DFT results

With HSE06 on r2SCAN geometries, we obtain for an O atom (bonded to 2 Ga and 1 Zn; 3.39 Å from the defect) at an O vacancy holding two H (charge +2; as one H on metal and a hydroxyl; the missing O was bonded to 1 Ga and 2 Zn; nearest metals Ga at 1.9 Å, Zn at 2.0 Å, Zn at 2.5 Å, Ga at 3.3 Å and Zn at 3.4 Å) in amorphous In-Ga-Zn oxide (In:Ga:Zn = 1:1:2) (remark: such values missed their lab check; a learned potential made the glass) an oxygen-17 quadrupolar coupling C_Q of 4.86 MHz. Calculations on La on Zr's site next to N on O's site in ZrSiO4 (I41/amd) (charge +1, spin 1/2, about C1 symmetry, nucleus: La with 7 O at 2.29 to 2.47 Å and 1 N at 2.64 Å, part of the defect, 2.64 Å from the atom with the most spin) with DFT-HSE06 (remark: a lower, rearranged state exists; the isotropic part lacks core polarization) yield a ¹³⁹La isotropic hyperfine coupling constant of 39.1 MHz and a ¹³⁹La dipolar hyperfine term A_dip (A∥ = A_iso + 2A_dip) of 23.7 MHz. Calculations on the bond-breaking step HCOOH* → COOH* + hydrogen adatom on iridium (211) with a preadsorbed CO density of 9.1 nm⁻² (slab cell with a surface area of 1.09 nm²) with rev-vdW-DF2 (remark: this method missed its lab check on clean surfaces' barriers) yield an activation energy (E_a) relative to the adsorbed reactant state of 0.73 eV and an activation barrier for the back reaction starting from separately adsorbed products of 1.15 eV. Calculations on the reaction ZrH* + 3 F* → ZrHF3(g) at the added Zr atom (originally bonded to 6 F) on β-ZrF4(100) decorated with a single ZrF4 unit (1.54 nm² slab cell) with rev-vdW-DF2//r2SCAN+rVV10 (remark: not checked against measurements) yield an etch product desorption energy of 1.40 eV. Calculations on an O atom (of a hydroxyl; neighbours Ga at 1.96 Å (which has 5 O), In at 2.13 Å (6 O); H at 0.989 Å; 0.99 Å from the defect) at interstitial H (charge +1; as a hydroxyl; nearest metals Ga at 2.5 Å, Ga at 2.6 Å, In at 2.7 Å, Ga at 3.2 Å and Ga at 3.4 Å) in amorphous oxide of In and Ga in the atomic ratio 1:5 with DFT-r2SCAN (remark: not checked against measurements; a learned potential made the glass; includes a lasting rearrangement of the glass; without the cell's charged background, about 0.2 eV higher per unit of positive charge; with the core hole its sign may differ) yield a ΔE_B(O 1s, initial state) with respect to the pristine-film O average of -0.03 eV and an O 1s binding energy shift in the initial-state approximation, relative to the same atom without the defect of 0.25 eV. Calculations on a complex of a carbon self-interstitial and magnesium incorporated on the silicon sublattice (C_i–Mg_Si) in 4H-SiC (k configuration on the Si sublattice, M(q = -1) = 1 μ_B, M(q = -2) = 0 μ_B) with DFT-r2SCAN (remark: such energies were too low in their lab check) yield a Franck-Condon photoionization energy for electron release from charge -2 of 0.94 eV, a vertical photoluminescence energy for hole capture at charge -2 of 1.67 eV and a vertical photoionisation energy for hole release from charge state -1 of 2.59 eV. With rev-vdW-DF2//r2SCAN+rVV10, we obtain for the reaction O-H* + Ta(NMe2)5 → O-Ta(NMe2)4* + HNMe2 (first ligand exchange) on hydroxylated m-ZrO2(-111) (2.3 terminal OH, 2.3 bridging OH and 2.3 H2O per nm²) (in-plane supercell area 1.33 nm²) (remark: r2SCAN+rVV10 missed its lab check on barriers; the path ends above the lowest product, and the step's own rise may be far lower) a maximum uphill energy along the full pathway through desorption, from any state to any later one of 0.54 eV. With DFT-HSE06, we obtain for a Ga dangling bond back-bonded to three N atoms near the interface of SiO2 on the polar faces of Al0.25Ga0.75N (0.6 Å into the Al0.25Ga0.75N from interface 1, the metal face, (0001), of Al0.25Ga0.75N against SiO2, total charge 0, reaction: among the atoms of Ga-H + H′2, a step that breaks Ga-H and H-H and forms Ga-O and H-H) (remark: one path at one site in one model; the H2 is bound to the site; not checked against measurements) a ΔE_IS relative to a lone neutral passivated DB and H2 gas of -0.26 eV. Calculations on the etch step (*Ge)(*Si)(*SiH)Ge(OH) + H2O(g) → (*Ge)(*Si)Ge(OH)2 + *SiH2 (H2O breaking the Ge-Si dimer bond) on hydrogen-passivated Si0.5Ge0.5(100)-2×1 surface with a single H bonded to every dimer atom (at the Ge initially bonded to O (1.81 Å), Si (2.40 Å), Si (2.48 Å) and Ge (2.45 Å), breaking its 2.48 Å bond, 1.22 nm² cell) with HSE06-D3(BJ)//r2SCAN+rVV10 (remark: not checked against measurements; one random arrangement of the alloy) yield an adsorption energy E_ads before reaction (negative = exothermic) of -0.46 eV and a ΔE (separated reactants → product) of -0.26 eV. Calculations on the nearest metal to an H on metal at an O vacancy holding one H (charge -1; with two electrons trapped on metals) in amorphous oxide of Ga and Zn in the atomic ratio 1:2 with HSE06 on r2SCAN geometries (remark: such values missed their lab check; a learned potential made the glass; some sites may ionize in a larger cell; some sites include a lasting rearrangement of the glass; most sites are probably less stable than at charge +1) yield a ⁷¹Ga nuclear quadrupole coupling constant C_Q (largest absolute value, 10 sites with Ga in that position) of 29.0 MHz and a std. dev. (1σ) of abs(C_Q) for ⁷¹Ga over 10 sites where the atom is Ga of 6.3 MHz. Calculations on Re migration by the vacancy mechanism in ZrB2 (P6/mmm) (on Zr's site, paired with a vacancy of Zr, rich limits set by the pure elements or spontaneous vacancies, ignoring other compounds) with PBEsol on r2SCAN geometries (remark: the same calculation in r2SCAN missed its lab check; may not be converged with the cell's size; diffusion in real samples may be far faster) yield an activation energy of diffusion with equilibrium vacancies, Zr-rich of 11.10 eV and an activation energy of diffusion with equilibrium vacancies, B-rich of 7.86 eV. With ωB97M-V//ωB97X-D3(BJ), we obtain for the gas-phase oxidative addition Ru(C2H5)Cp(CO) + HF → RuH(C2H5)CpF(CO) an Eckart tunneling coefficient of the highest-lying transition state at 100 °C of 2.1, an Eckart tunneling coefficient of the highest-lying transition state at 200 °C of 1.6, an Eckart tunneling coefficient of the highest-lying transition state at 300 °C of 1.4 and an Eckart tunneling coefficient of the highest-lying transition state at 400 °C of 1.3. With r2SCAN with HSE06 band edges, we obtain for a titanium interstitial defect (Ti_i) in cubic ZnS (remark: a lower state may be missing; a further charge may be stable; the guest may have taken a host atom's site) a lowest stable net charge of 0.00 e. With ωB97M-V without VV10//ωB97X-D3(BJ), we obtain for gaseous LaCp2(SH) (name: bis(cyclopentadienyl)(sulfanyl)lanthanum) (remark: not checked against measurements) an electronic contribution to the mean static polarizability of 25.6 Å3. With DFT-r2SCAN, we obtain for Pt migration by the vacancy mechanism in MoC (P-6m2) (on C's site, paired with a vacancy of C) a q_Bader(Pt) at the transition state of -0.61 e, a magnetic moment of Pt at the transition state of 0 μB, a saddle-point relaxation volume of 16.7 Å3, a minimum Pt-C distance at the transition state of 2.12 angstrom and a minimum Pt-Mo distance at the transition state of 2.28 angstrom. Calculations on Al on Si's site next to B on Si's site in β-Si3N4 (P63/m) (charge -1, spin 1/2, about Cs symmetry, nucleus: Si with 4 N at 1.71 to 1.78 Å, 1.78 Å from the atom with the most spin) with PBEsol on HSE06 geometries yield a spin-up minus spin-down electron count in the atom's Voronoi cell of 0.008 electrons. With DFT-r2SCAN, we obtain for Zn2SnO4 (P4122) with Cl on 1.56% of the O sites (7.7×10²⁰ cm⁻³) (periodic array of neutral dopants, site beside 3 Zn and 1 Sn, at the undoped r2SCAN lattice) (remark: not checked against measurements) a difference in Fermi level depth in the conduction band (with SOC minus without, undoped host, rigid bands, equal electron count) of 0.000 eV. With RPBE on r2SCAN+rVV10 geometries, we obtain for a ferroelectric Pca2_1 Hf0.5Zr0.5O2(001) film sandwiched between Mo(110) electrodes under short-circuit conditions (8 cation planes, ordered alloy, bcc Mo in-plane strained to the film, abrupt interfaces and one domain, polarization from a cubic fluorite reference pointing toward the top interface, single O atom inserted between cation planes 4 and 5 from the bottom, one per 79 Å², neutral) (remark: not checked against measurements) a formation energy of the added O, relative to O2 at 0 K, uncorrected of 1.85 eV. With r2SCAN ΔSCF on r2SCAN+rVV10 geometries, we obtain for a surface O atom (bonded to H and 3 In; 0.9 Å below the adsorbate-free surface's top heavy atom) beside reacted HBr (split into Br (on In) and H (on O)) on hydroxylated (111) surface of bixbyite-type In2O3 with a bridging OH coverage of 3.4 nm⁻² (adsorbate coverage of 0.56 per nm²) (remark: its lab check passed, but had no case like this; other products may be lower) an E_B(O 1s) (adsorbate-free surface E_vac = 0, calibrated to one experimental line) of 536.26 eV, an O 1s BE shift from the substrate signal of 2.39 eV, an initial-state term of ΔE_B(O 1s) relative to the substrate line of 1.51 eV and a final-state contribution to the O 1s core-level shift relative to the substrate peak of 0.88 eV. Calculations on a complex of yttrium incorporated on the hafnium sublattice and magnesium incorporated on the hafnium sublattice (Y_Hf–Mg_Hf) in HfZrO4 (Pc, monoclinic) (polar orthorhombic phase, Hf and Zr in alternate (001) planes, charge 0, spin 1/2, about C1 symmetry, nucleus: Zr with 7 O at 2.06 to 2.27 Å, 2.1 Å from the atom with the most spin) with r2SCAN on HSE06 geometries (remark: a lower, rearranged state exists) yield a quadrupolar coupling constant of ⁹¹Zr of -43.0 MHz and a spin-up minus spin-down electron count in the atom's Voronoi cell of -0.008 electrons. With r2SCAN + T-matrix and Boltzmann transport, we obtain for La on C's site in C (Fd-3m) (neutral, 1 unpaired electron, 1e20 defects/cm³) (remark: this method missed its lab check; leaves out scattering by the defect's spin or reorientation; rough, as its electronic state depends on the k-points; the force constants are rough) a phonon thermal conductivity at 300 K with the defect's mass mismatch but unchanged force constants of 512 W m⁻¹ K⁻¹ and a phonon thermal conductivity at 300 K with defect-induced force-constant changes but no mass difference of 580 W m⁻¹ K⁻¹. Calculations on a complex of sulfur incorporated on the nitrogen sublattice and germanium incorporated on the aluminum sublattice (S_N–Ge_Al) in wurtzite AlN (charge -1, spin 1/2, about Cs symmetry, nucleus: Al with 4 N at 1.86 to 1.91 Å, 4.79 Å from the atom with the most spin, mean of 3 alike) with DD-PBE0 on HSE06 geometries yield a spin-up minus spin-down electron count in the atom's Voronoi cell of 0.005 electrons. With PBE0-D3(BJ)/SMD//B3LYP-D4 with no outer waters, we obtain for the aqueous conversion of [Ca(C4H4O6)(OH)(H2O)4]⁻ (distorted octahedral, singlet, ligand bound by 1 carboxyl O, protonated at alcohol O ×2) to [Ca(C4H3O6)(H2O)4]⁻ (capped trigonal prismatic, singlet, ligand bound by 1 alcohol O, 1 alcohol OH and 1 carboxyl O, protonated at coordinated alcohol O) (balanced by liquid water; ligand, in any protonation state: L-tartrate) (remark: not checked against measurements) a ΔG°(25 °C) of 3.9 kJ mol⁻¹. With PBEsol on r2SCAN geometries, we obtain for osmium incorporated on the molybdenum sublattice (Os_Mo) in Mo2C (Pbcn, orthorhombic) (remark: not checked against measurements) an Os impurity formation energy, referenced to bulk Os and bulk Mo of 1.19 eV.